Calculations on a tin dopant on a hafnium site paired with a tungsten dopant on a hafnium site in monoclinic HfO<sub>2</sub> (charge -1, spin 1/2, about C1 symmetry, nucleus: O with 2 Hf at 2.01 to 2.09 Å and 1 Sn at 2.09 Å, 3.85 Å from the atom with the most spin) with HSE06 (remark: this charge is never the stable one; may be spin-contaminated) yield a net p spin on the atom (in its PAW sphere) of -0.043 electrons. With r2SCAN+rVV10 on rev-vdW-DF2 geometries, we obtain for an ordered monolayer of the amine C8H19N (R-NH2 → RNH2*, R = octyl) on bare Au(111) surface (remark: not checked against measurements; without the herringbone reconstruction; a small difference, which magnifies errors; at one density or more, not every molecule is bonded to the surface) a reaction energy per added molecule (on going from 3.92 to 4.58 per nm², negative if favourable) of -0.3 eV and a reaction energy per added molecule (on going from 4.58 to 5.49 per nm², negative if favourable) of -1.9 eV. With DD-PBE0 on HSE06 geometries, we obtain for a gallium dopant on a zirconium site paired with a nitrogen dopant on an oxygen site in monoclinic ZrO<sub>2</sub> (P2<sub>1</sub>/c) (charge +3, spin 1/2, on the O site with 3 Zr at a mean 2.09 Å, about C1 symmetry, nucleus: Ga with 4 O at 1.86 to 1.97 Å and 1 N at 1.94 Å, part of the defect, 1.94 Å from the atom with the most spin) a quadrupole coupling eQVzz/h of ⁶⁹Ga of 30.4 MHz and a net spin on the atom (in its Voronoi cell) of 0.017 electrons. With r2SCAN+rVV10, we obtain for Ga-doped rock-salt MgO with 2 Mg vacancies (4 Ga for Mg in 16 formula units) (minimum-energy configuration among those sampled, fully optimized, C2/m symmetry, a ≤ b ≤ c in pseudocubic notation) (remark: not checked against measurements) a lattice constant a of 4.168 Å, a lattice constant b of 4.178 Å, a lattice constant c of 4.193 Å, a volume per formula unit of 18.25 Å³ and a largest deviation of a cell angle from 90° of 0.1 degrees. With r2SCAN-D4/SMD//B3LYP-D4 with 12 explicit outer waters, we obtain for the [Ce(C<sub>10</sub>H<sub>12</sub>N<sub>2</sub>O<sub>8</sub>)(H<sub>2</sub>O)<sub>2</sub>]/[Ce(C<sub>10</sub>H<sub>12</sub>N<sub>2</sub>O<sub>8</sub>)(H<sub>2</sub>O)<sub>2</sub>]⁻ couple in aqueous solution (ligand, in any protonation state: ethylenediaminetetraacetate) (remark: the method's mean absolute error on like measurements is 0.30 V; Ce's f orbital was held fixed, which can move it by several kJ/mol) a standard reduction potential vs SHE of -0.03 V. With ωB97M-V/C-PCM//B3LYP-D4 with no outer waters and a literature proton hydration energy, we obtain for the acid ionization of [Fe(C<sub>6</sub>H<sub>4</sub>O<sub>2</sub>)(H<sub>2</sub>O)<sub>4</sub>] to [Fe(C<sub>6</sub>H<sub>4</sub>O<sub>2</sub>)(OH)(H<sub>2</sub>O)<sub>2</sub>]⁻ and H⁺ with loss of H<sub>2</sub>O in aqueous solution (ligand, in any protonation state: catecholate) (remark: the same calculation in ωB97M-V/SMD missed its lab check) a pKa at 25 °C of 10.6. With r2SCAN, we obtain for C on Al's site next to La on Al's site in α-Al2O3 (R-3c) (in its lowest form at each charge) (remark: the supercell may bias an open shell's anisotropy; not checked against measurements) a lowest principal value of the elastic dipole (positive if it expands the crystal) (charge +2, Fermi level at the valence band top) of 19.0 eV, a middle principal value of the elastic dipole (positive if it expands the crystal) (charge +2, Fermi level at the valence band top) of 28.6 eV and a highest principal value of the elastic dipole (positive if it expands the crystal) (charge +2, Fermi level at the valence band top) of 44.8 eV. With PBEsol, we obtain for Ti at the fcc Al Σ13(510)[001] STGB (GB solute coverage = 0.82 atoms nm⁻²) (remark: the same calculation in r2SCAN missed its lab check) a segregation energy from its most stable site in bulk Al (negative if bound) (most stable site) of -0.13 eV. With ωB97M-V/C-PCM//B3LYP-D4, we obtain for the reaction between H<sub>2</sub>O and Sc(OH)<sub>2</sub>(NHScCl<sub>2</sub>(H<sub>2</sub>O))(H<sub>2</sub>O) in water yielding Sc(OH)<sub>2</sub>(NH<sub>2</sub>)(H<sub>2</sub>O) and ScCl<sub>2</sub>(OH)(H<sub>2</sub>O) (in pure water, 1 M undissociated molecules, continuum solvation only) (remark: checked against only a few measurements) a Gibbs energy of reaction at 25 °C of -49.7 kJ/mol. Calculations on the Ru(10-11) slab with a single Co-for-Ru substitution at 2.3 Å depth with rev-vdW-DF2 (remark: its moment differs between functionals, so its structure may too; a lower magnetic state may have been missed) yield a change in the slab's magnetic moment of 0.0 μB. With r2SCAN, we obtain for Cr solute in tetragonal TiAl<sub>3</sub> (I4/mmm) (chemical potentials bounded by the elemental phases or spontaneous vacancy formation, competing compounds not considered) (remark: this method missed its lab check; this route is in doubt) an equilibrium activation energy of diffusion by Al vacancies, from its most stable site (Ti-rich) of 2.80 eV and an equilibrium activation energy of diffusion by Al vacancies, from its most stable site (Al-rich) of 5.12 eV. With HSE06 on r2SCAN geometries, we obtain for an O atom (bonded to 1 In, 1 Ga and 2 Zn; 3.13 Å from the defect) at interstitial H (charge -1; as a hydroxyl; nearest metals Ga at 2.4 Å, Ga at 2.6 Å, Zn at 2.7 Å, Ga at 2.8 Å and In at 3.0 Å) in amorphous mixed oxide of indium, gallium and zinc in the atomic proportions 1:4:1 (remark: such values missed their lab check; a learned potential made the glass; it may ionize in a larger cell; metals trap two of the electrons, and in HSE06 such forms are almost never as stable as charge +1) a quadrupole coupling C_Q of ¹⁷O of 2.39 MHz. Calculations on an O atom (bonded to 1 H at 0.96 Å and 2 Hf at 2.09 to 2.26 Å; bonded to the added H; 1.3 Å into the amorphous HfO2 from the interface) at interstitial H (charge +1; 0.5 Å into the amorphous HfO2 from the interface) in a stack of monolayer WS<sub>2</sub> capped with amorphous HfO<sub>2</sub> with HSE06 ΔSCF on HSE06+D3(BJ) geometries (remark: atoms' shifts narrowly missed their lab check; one small model of the interface) yield a core-level O 1s binding-energy shift (relative to the mean line inside the amorphous HfO2 without the defect) of 1.66 eV. Calculations on a Ga atom (bonded to 5 O; 3.87 Å from the defect) at an O vacancy holding one H (charge +1; as H on metal; the missing O was bonded to 2 In and 1 Zn; nearest metals In at 2.1 Å, Zn at 2.5 Å, Zn at 2.6 Å, In at 2.7 Å and Zn at 3.2 Å) in amorphous mixed oxide of indium, gallium and zinc in the atomic proportions 2:1:2 with LAK on r2SCAN geometries (remark: such values missed their lab check; a learned potential made the glass) yield a quadrupole coupling C_Q of ⁷¹Ga of -18.6 MHz. Calculations on the gas-phase abstraction Pt(CH3)3Cp + O → Pt(CH2)(CH3)2Cp + OH with transition-state theory with Eckart tunneling on PBE0-D3(BJ)//ωB97X-D3(BJ) (remark: not checked against measurements) yield a log10 of the rate constant in cm³ molecule⁻¹ s⁻¹ (100 °C, high-pressure limit) of -10.1, a log10 of the rate constant in cm³ molecule⁻¹ s⁻¹ (200 °C, high-pressure limit) of -10.5, a log10 of the rate constant in cm³ molecule⁻¹ s⁻¹ (300 °C, high-pressure limit) of -10.7 and a log10 of the rate constant in cm³ molecule⁻¹ s⁻¹ (400 °C, high-pressure limit) of -10.9. With r2SCAN, we obtain for an O atom (neighbours Zn at 1.89 Å (which has 4 O), In at 2.04 Å (4 O), In at 2.20 Å (6 O)) in amorphous mixed oxide of indium, gallium and zinc in the atomic proportions 2:3:1 (non-defective cell, melt-quench realization 3) (remark: not checked against measurements; a learned potential made the glass) an initial-state O 1s binding-energy shift (relative to its element's mean in the defect-free film) of -0.56 eV. Calculations on a bismuth dopant on a lanthanum site in hexagonal La<sub>2</sub>O<sub>3</sub> (net spin moment: 0 μB for charge +2, 1 μB for charge +1) with HISS (remark: one charge is never the lowest (negative U); one vibration describes it poorly; the host also self-traps holes; such barriers missed their lab check, and real ones can be far lower) yield a classical capture barrier from the configuration-coordinate curves (hole capture at charge +1) of 0.02 eV and a Marcus capture barrier (hole capture at charge +1) of 0.02 eV. With r2SCAN with HSE06 band edges, we obtain for sodium at an interstitial site in cubic ordered In<sub>0.25</sub>Al<sub>0.75</sub>As (P-43m) (chemically ordered alloy, growth conditions giving the lowest formation energy, Δμ(Na) = -0.7 eV with respect to elemental Na) (remark: a lower state may be missing; not checked against measurements) a formation energy with Fermi level at valence band top (charge +1) of 0.21 eV, a formation energy with Fermi level at valence band top (charge -1) of 5.14 eV and a formation energy with Fermi level in mid gap of 1.28 eV. Calculations on an indium dopant on a zinc site paired with a sodium dopant on a zinc site in wurtzite ZnO (P6<sub>3</sub>mc) (charge 0, atom: O with 2 Zn at 1.95 Å, 1 In at 2.02 Å and 1 Na at 2.21 Å, 2.0 Å from the defect) with r2SCAN ΔSCF (remark: such values missed their lab check) yield a core-level O 1s binding-energy shift (relative to the perfect crystal) of -0.12 eV, an initial-state part of the O 1s shift (relative to the perfect crystal) of -0.18 eV and a final-state (screening) part of the O 1s shift (relative to the perfect crystal) of 0.06 eV. With PBE0-D3(BJ)/SMD//B3LYP-D4 with no outer waters, we obtain for the aqueous conversion of [Fe(C10H13N2O8)(H2O)] (distorted octahedral, sextet, ligand bound by 2 amine N and 3 carboxyl O, protonated at carboxyl O) to [Fe(C10H13N2O8)(H2O)] (pentagonal bipyramidal, sextet, ligand bound by 2 amine N and 4 carboxyl O, protonated at carboxyl O) (ligand, in any protonation state: ethylenediaminetetraacetate) (remark: not checked against measurements) a standard Gibbs energy change at 25 °C of -3.8 kJ/mol. Calculations on adsorbed CH<sub>3</sub>I on Al-terminated NiAl(100) with rev-vdW-DF2 (remark: this method missed its lab check) yield an adsorption energy (negative if bound) of -0.74 eV and a formation energy (against CH4(g), HI(g) and H2(g)) of -0.08 eV. Calculations on cyclo[C(CH<sub>2</sub>CH)CHCHCHCH]_ads → cyclo[C(CH<sub>2</sub>C)CHCHCHCH]_ads + H_ads at the iridium (100) surface with rev-vdW-DF2 (remark: not checked against measurements) yield a reaction energy (each species adsorbed separately) of -0.14 eV. Calculations on a magnesium dopant on a gallium site paired with a gallium vacancy in monoclinic Ga<sub>2</sub>O<sub>3</sub> (4-fold O-coordinated Ga site (mean distance 1.84 Å) and 6-fold O-coordinated Ga site (mean distance 2.00 Å), total magnetic moment 2 μB for q = -2 and 1 μB for q = -3, metastable configuration for q = -3) with DD-r2SCAN (remark: the pair isn't bound at some charges; its two charges lie on unlike sites; such values missed their lab check) yield a relaxation energy (charge -2, from the geometry of charge -3) of 1.34 eV, a Huang Rhys factor (charge -2, from the geometry of charge -3) of 31, an effective phonon energy (charge -2, along the -2/-3 configuration coordinate) of 38 meV, a relaxation energy (charge -3, from the geometry of charge -2) of 1.38 eV, a Huang Rhys factor (charge -3, from the geometry of charge -2) of 30 and an effective phonon energy (charge -3, along the -2/-3 configuration coordinate) of 41 meV. Calculations on dissociation of adsorbed SiH<sub>2</sub>I<sub>2</sub> into SiHI<sub>2</sub>* and H* on the Co/Si-terminated (100) surface of CoSi at an EtCp precoverage of 1.9 nm⁻² (cell cross-section 1.56 nm^2) with optB88-vdW//rev-vdW-DF2 (remark: the same calculation in rev-vdW-DF2 missed its lab check on clean surfaces' barriers; the clean surface's cell may differ in width; the clean surface's value is doubtful) yield an energy of the transition state less that on the clean surface, both relative to the gas of -0.29 eV.